{"formula": "Ge4Se3S", "sg": "P-1", "case": "B on S's site, an ordered alloy, in the growth that favours it most, with chemical potentials relative to the elements of -0.38 eV for B and -0.6 eV for S", "xc": "r2SCAN+rVV10 with HSE06 band edges", "remark": "not checked against measurements", "defect formation energy ΔHD,q (q = +1, EF = EV) [eV]": 3.34, "defect formation energy ΔHD,q (q = 0, EF = EV) [eV]": 3.78, "defect formation energy ΔHD,q (q = -1, EF = EV) [eV]": 3.86, "defect formation energy ΔHD,q (q = -2, EF = EV) [eV]": 4.56, "defect formation energy ΔHD,q (q = -3, EF = EV) [eV]": 5.53, "defect formation energy at mid-gap [eV]": 3.11}
{"formula": "Si4O5N2 glass", "case": "one He atom", "xc": "rev-vdW-DF2 on r2SCAN+rVV10 geometries", "remark": "not checked against measurements; a learned potential made the glass", "binding energy at the deepest site in the host (free gas as zero, negative if bound, median across 5 cells) [eV]": -0.05}
{"formula": "the hcp Ru(0001) / C49 ZrSi2(001) junction", "case": "listed from the bottom up, matched at 17:4 surface cells, strained by up to 1.9%, each crystal's close-packed rows turned from the last one's by 11°", "xc": "LAK + Landauer transport", "remark": "the same calculation in r2SCAN missed its lab check on sharp joins of pure metals; an idealized interface; may not be converged", "area-specific resistance [fΩ m²]": 3.70, "mean electron reflection probability for incidence from the lower Ru [%]": 89.0, "averaged electron reflection probability from the overlying ZrSi2 side [%]": 48.8, "Landauer conductance per unit cross-sectional area [×10¹⁵ S/m²]": 0.1864}
{"formula": "Al", "sg": "Fm-3m", "case": "Ti-F pair (Ti on Al's site and F off-centre on a vacant Al site), 108-site supercell, 4.19 Å apart, on lattice sites 2.82 Å apart, sharing no host neighbours, F beside 3 Al", "xc": "PBEsol on rescaled r2SCAN geometries", "remark": "the same calculation in r2SCAN missed its lab check on indium's pairs in Cu and Ag; takes r2SCAN's k-mesh correction, which is too large for this functional; may include binding to the vacancy beside F; the interaction reaches far, so further shells and periodic images may matter", "binding energy (positive for attraction) [eV]": -0.165}
{"formula": "amorphous indium-gallium oxide (1:2 In:Ga)", "case": "In atom (with a share of the trapped electrons; neighbours O at 2.32, 2.33, 2.38, 2.43 and 2.61 Å; nearest metal In at 3.11 Å; 3.54 Å from the defect) at interstitial H (charge -1; as a hydroxyl; nearest metals Ga at 2.5 Å, In at 2.6 Å, Ga at 2.7 Å, In at 2.7 Å and In at 3.5 Å)", "xc": "r2SCAN", "remark": "not checked against measurements; a learned potential made the glass; metals trap two of the electrons, and in HSE06 such forms are almost never as stable as charge +1; includes a lasting rearrangement of the glass; without the cell's charged background, about 0.2 eV higher per unit of positive charge; with the core hole its sign may differ", "In 1s BE shift (initial state only) vs. mean In BE of the defect-free film [eV]": 0.28, "initial-state In 1s core-level binding energy shift relative to the same atom in the defect-free structure [eV]": -0.05}
{"formula": "ZnF2/W(110) adsorption system", "xc": "detailed balance with unit sticking on rev-vdW-DF2", "remark": "this method missed its lab check on binding energies; an adsorbate has partly split; some starts fell apart, so it may be short-lived", "common logarithm of the desorption rate coefficient k_des in s⁻¹ at 200 °C": -13.0, "common logarithm of the desorption rate coefficient k_des in s⁻¹ at 300 °C": -8.1, "common logarithm of the desorption rate coefficient k_des in s⁻¹ at 400 °C": -4.8}
{"formula": "gas-phase dissociation Hf(tBu)Cl3⁻ → HfCl3⁻ + tBu", "xc": "ωB97M-V//ωB97X-D3(BJ)", "remark": "not checked against measurements", "D(0 K) [eV]": 2.42}
{"formula": "gas-phase reaction cyclo[C(CH3)CH2CH2CH2CH] → cyclo[C(CH3)CHCH2CHCH] + H2", "xc": "rev-vdW-DF2//PBE0-D3(BJ)", "remark": "not checked against measurements", "298 K enthalpy of reaction [kJ/mol]": 87.5}
{"formula": "α-Al2O3", "sg": "R-3c", "case": "Rh on Al's site, net spin 2 μB at charge +2 and 1 μB at charge +1", "xc": "r2SCAN", "remark": "such barriers missed their lab check, and real ones can be far lower", "classical hole capture barrier at charge +1 from the configuration coordinate diagram [eV]": 0.18}
{"formula": "amorphous Si3N4 with surface densities of 4.3 NH2 and 4.3 NH per nm²", "case": "reaction N-H* + RuCp2 → N-Ru(C5H5)* + CpH (RuCp2 = bis(cyclopentadienyl)ruthenium) at a full inhibitor layer of acetylacetone (enol) (bound by Hacac + NH2* → C5H7O2* + NH3; 3.4 per nm²), in-plane cell area 1.16 nm², pressure of the gas 10 Pa", "xc": "transition-state theory on ωB97M-V//r2SCAN+rVV10", "remark": "not checked against measurements; from a constrained structure, not a true saddle; its edge-sharing tetrahedra may be unusually reactive; one patch of a glass that a learned potential made; the final products' energy is unknown; the slab has a lower form; with estimated vibrations", "log10 of the net turnover frequency in s⁻¹ at 150 °C, neglecting competing reactions": -69.8, "log10 of the net turnover frequency in s⁻¹ at 250 °C, neglecting competing reactions": -56.5, "log10 of the net turnover frequency in s⁻¹ at 350 °C, neglecting competing reactions": -47.5}
{"formula": "gas-phase reaction InMe2(NHtBu) → InMe2(NH2) + Me2C=CH2", "xc": "ωB97M-V//PBE0-D3(BJ)", "remark": "not checked against measurements", "molar enthalpy of reaction, Δ_rH_m, at 298 K [kJ/mol]": 61.7, "ΔrG (298 K, 1 bar) [kJ/mol]": 5, "ΔrG (500 K, 1 bar) [kJ/mol]": -35, "ΔrG (700 K, 1 bar) [kJ/mol]": -75}
{"formula": "isolated neutral Ru–Lu atom pair", "case": "state: lowest found, energy reference: free atoms", "xc": "scalar-relativistic LDA", "remark": "not checked against measurements", "E_int at R = 0.35 Å [eV]": 10397.0, "E_int at R = 0.4 Å [eV]": 7100.0, "E_int at R = 0.45 Å [eV]": 4958.3, "E_int at R = 0.5 Å [eV]": 3472.4, "E_int at R = 0.6 Å [eV]": 1816.4, "E_int at R = 0.7 Å [eV]": 1022.5}
{"formula": "trigonal Te", "sg": "P3121", "case": "interstitial Ti, with the pure elements as reservoirs", "xc": "rev-vdW-DF2 with HSE06 band edges", "remark": "an unsure finite-size correction; a lower state may be missing; not checked against measurements", "defect formation energy at mid-gap [eV]": -0.28, "most stable charge state with the Fermi level at midgap [e]": 2}
{"formula": "initially bare NiSi(010), in the setting Pnma, whose b is the shortest axis, after adsorbing 0.9 F per nm²", "case": "reaction 1/2 F2(g) → F(surface), 1.13 nm² cell", "xc": "r2SCAN+rVV10", "remark": "not checked against measurements; a rebuilt layer, which a real surface needn't reach; the starting surface has a lower form", "average ΔE of reaction over the coverage range from zero to the present coverage [eV]": -4.71}
{"formula": "isolated neutral Ti–Cd atom pair", "case": "state: lowest found, energy reference: free atoms", "xc": "scalar-relativistic r2SCAN", "remark": "not checked against measurements; r2SCAN's free Ti atom has a configuration that isn't the lowest in CCSD(T)", "E_int at R = 1.6 Å [eV]": 13.23, "E_int at R = 1.8 Å [eV]": 6.067, "E_int at R = 2 Å [eV]": 2.579, "E_int at R = 2.2 Å [eV]": 0.844, "E_int at R = 2.4 Å [eV]": 0.008, "E_int at R = 2.6 Å [eV]": -0.356}
{"formula": "Li single atom + V_S(top) + V_S(bottom), same column, in free-standing 1H-MoS2 monolayer", "xc": "rev-vdW-DF2 on r2SCAN+rVV10 geometries", "remark": "the same calculation in r2SCAN+rVV10 missed its lab check", "maximum binding energy over all sites, relative to the free atom (positive = bound) [eV]": 2.46, "relative energy of the deepest site (zero: adatom on pristine sheet) [eV]": -0.74}
{"formula": "elementary step CH3CH* + O* → CH3C* + OH* on Ru(10-11)", "xc": "r2SCAN+rVV10//rev-vdW-DF2", "remark": "the same calculation in rev-vdW-DF2 missed its lab check", "transition-state energy relative to the separately adsorbed reactants [eV]": 1.07}
{"formula": "gaseous MoH(O)(OH)Br2", "xc": "ωB97X-D3(BJ)", "molecular dipole moment [D]": 2.37}
{"formula": "N on O's site in amorphous In-Ga-Zn oxide (In:Ga:Zn = 1:3:2)", "case": "at an O site originally bonded to Ga at 1.89 Å, Zn at 1.99 Å, Zn at 1.99 Å, Zn at 2.00 Å, Fermi level at the conduction band minimum, against ½N2 and ½O2", "xc": "HISS", "remark": "a learned potential made the glass; not checked against measurements, and a related check on crystals missed; one site in one model", "formation energy in charge state +1 [eV]": 6.36, "formation energy in charge state -1 [eV]": 3.67}
{"formula": "hydroxylated monoclinic HfO2(-111) surface (2.3 terminal OH/nm², 2.3 bridging OH/nm²)", "case": "Hf atom (in C7H12HfNO; bonded to O, N and 5 C, and to 2 O of the surface) of the adsorbed product of the step O-Hf(C5H5)(NMe2)2* + H2O → O-Hf(C5H5)(NMe2)(OH)* + HNMe2 (earlier: HfCp(NMe2)3 binds at O-H and loses NMe2 as HNMe2), 0.76 nm⁻² coverage", "xc": "r2SCAN+rVV10", "remark": "the product may have lower forms", "vertical distance above the highest heavy atom of the adsorbate-free surface [Å]": 0.9}
{"formula": "InGaZnO4 in the amorphous phase", "case": "O atom (neighbours Zn at 1.84 Å (which has 4 O), Ga at 1.91 Å (5 O), In at 2.15 Å (6 O)), defect-free quenched configuration #1, spectral broadening 1 eV, measured ZnO peak used as the energy calibration standard", "xc": "r2SCAN with a full core hole", "remark": "such values missed their lab check; a learned potential made the glass", "O K-edge absorption onset at a cross section of 0.25 Mb [eV]": 531.78, "normalized first moment of the O K-edge XAS spectrum over 528–548 eV [eV]": 538.60, "position of the 1st of 4 absorption peaks at the O K edge [eV]": 534.1, "hν at the 2nd of 4 O K-edge absorption maxima [eV]": 535.7, "E_peak (O K-edge absorption, peak 3 of 4) [eV]": 537.5, "4th peak energy in O K-XANES (of 4 peaks) [eV]": 539.3}
{"formula": "non-crystalline SiO2 with 4.1 surface OH groups per square nanometer", "case": "reaction O-H* + Hf(MeCp)2Me2 → O-Hf(MeCp)Me2* + MeCpH (Hf(MeCp)2Me2 = dimethylbis(methylcyclopentadienyl)hafnium), in-plane cell area 1.45 nm², pressure of the gas 10 Pa", "xc": "transition-state theory on ωB97M-V//r2SCAN+rVV10", "remark": "r2SCAN+rVV10 missed its lab check on sticking probabilities; one patch of a glass that a learned potential made; the saddle may be that of another motion; the slab has a lower form; with estimated vibrations", "log10 of the net turnover frequency in s⁻¹ at 150 °C, neglecting competing reactions": -5.4, "log10 of the net turnover frequency in s⁻¹ at 250 °C, neglecting competing reactions": -4.8, "log10 of the net turnover frequency in s⁻¹ at 350 °C, neglecting competing reactions": -4.4, "log10 of the net turnover frequency in s⁻¹ at 450 °C, neglecting competing reactions": -4.1}
{"formula": "electron-attachment-induced cleavage of vapor-phase TaHF into neutral TaH and the atomic fluorine anion", "xc": "PBE0-D3(BJ)//ωB97X-D3(BJ)", "remark": "not checked against measurements; includes a large, rough spin-orbit shift; a ground state's spin is unsure", "thermochemical threshold at 0 K [eV]": 3.26}
{"formula": "hexagonal La2O3", "sg": "P-3m1, no. 164", "case": "C-for-La substitution, charge +3, spin 1, about C1 symmetry, nucleus: La with 7 O at 2.35 to 2.77 Å, 2.77 Å from the atom with the most spin", "xc": "HSE06", "remark": "a lower, rearranged state exists; not fully relaxed", "integrated spin magnetization in the atom's Voronoi volume [electrons]": -0.008, "net p-electron spin within the atom's projector augmented-wave sphere [electrons]": -0.001, "integrated d spin density inside the atomic PAW sphere [electrons]": -0.004, "f-orbital spin population in the atom's PAW sphere [electrons]": -0.001}
{"formula": "ZrO2 (Pca2₁) doped with Ti at 6.25% of the cation sublattice", "case": "(111) layer under equibiaxial strain of +1%, one Zr30Ti2O64 special quasi-random cell, domain-wall-free switching through Pbcm with oxygen displaced across the cation layers", "xc": "r2SCAN", "remark": "not checked against measurements", "polarization switching barrier [meV per formula unit]": 147.6, "energy of the switched state relative to the initial state, with the dopant sites unchanged [meV per formula unit]": 3.2, "half of the polarisation reversal 2P_s along the c-axis [μC cm⁻²]": 73.7}
{"formula": "gaseous GaCl2(NSi2H6)", "case": "name: dichloro(disilylamido)gallium", "xc": "ωB97M-V//ωB97X-D3(BJ)", "energy change on structural relaxation of the cation after vertical ionization [eV]": -0.60, "E(anion, optimized) − E(anion, neutral geometry) [eV]": -1.56}
{"formula": "YMg4Cu", "sg": "Cmmm", "case": "r2SCAN structure, axes c < a < b", "xc": "r2SCAN + SOC + Boltzmann transport with a constant mean free path", "remark": "the same calculation in r2SCAN missed its lab check; a component's sign depends on the scattering that is assumed; so anisotropic that a polycrystal's value can lie far from the mean", "ordinary RH (B ∥ a, B → 0, 295 K) [×10⁻¹⁰ m³/C]": -0.348, "ordinary Hall coefficient R0 at 295 K in a weak field parallel to b (negative for electron-like carriers) [×10⁻¹⁰ m³/C]": -0.059, "295 K low-field ordinary Hall coefficient (B along c, electrons negative, holes positive) [×10⁻¹⁰ m³/C]": -2.99, "orientationally averaged weak-field ordinary Hall coefficient at 295 K [×10⁻¹⁰ m³/C]": -1.13}
{"formula": "Cu2O(100) with 5.6 bridging OH per nm² (a model of copper's native oxide)", "case": "reaction O-H* + MoCl5 → O-MoCl4* + HCl at a full inhibitor layer of bis(dimethylamino)dimethylsilane (bound by SiMe2(NMe2)2 + H* → SiC4H12N* + C2H7N; 1.4 per nm²), 1.43 nm² cell, gas at 10 Pa", "xc": "transition-state theory on r2SCAN+rVV10", "remark": "not checked against measurements; an unconfirmed saddle; with estimated vibrations", "log10 of the net turnover frequency in s⁻¹ at 250 °C, neglecting competing reactions": 4.1, "log10 of the net turnover frequency in s⁻¹ at 400 °C, neglecting competing reactions": 4.1, "log10 of the net turnover frequency in s⁻¹ at 550 °C, neglecting competing reactions": 4.0}
{"formula": "ZnO", "case": "Co-for-Zn substitution, most stable geometry for each charge state", "xc": "DD-r2SCAN", "remark": "not checked against measurements", "(+/0) donor level above the valence band [eV]": 1.44, "linear pressure coefficient of ε(+1/0) − E_VBM [meV/GPa]": -4, "pressure coefficient of the energy separation from the (+1/0) level up to the CBM [meV/GPa]": 19}
{"formula": "tetragonal (P42/nmc) ZrO2 with Y on 3.12% of the cation sites and V on 3.12% of the cation sites", "case": "stress-free, one quasi-random Zr30YVO64 cell", "xc": "r2SCAN", "remark": "not checked against measurements", "shortest cell edge in the pseudocubic setting [Å]": 5.098, "intermediate pseudocubic lattice constant [Å]": 5.103, "longest edge of the pseudocubic cell [Å]": 5.226}
{"formula": "F on O's site in amorphous In-Ga-Zn oxide (In:Ga:Zn = 4:2:3)", "case": "charge -1, as a fluoride ion, with two electrons trapped near it, with F bonded to Zn at 2.00 Å, Zn at 2.02 Å, Zn at 2.13 Å", "xc": "r2SCAN", "remark": "a learned potential made the glass; in a larger cell the conduction band may take its electrons", "harmonic frequency of the defect's highest localized mode with the host clamped [cm⁻¹]": 383, "QTAIM charge of that F atom [e]": -0.80}
{"formula": "second transition state for Si–O bond cleavage in the SiO2 cluster model SiF3-OSiF3 by HF and H3O⁺ in aqueous solution", "case": "3 further explicit waters, etchant at 1 mol/L, its parts already together, associative path; at this point: Si-O forms", "xc": "ωB97M-V/SMD//B3LYP-D4", "Si-O WBO (bond to leaving group)": 0.60, "IAO atomic charge at the Si centre [e]": 2.06, "intrinsic atomic orbital (IAO) charge of the departing oxygen [e]": -1.02, "WBI(Si–O, forming)": 0.05}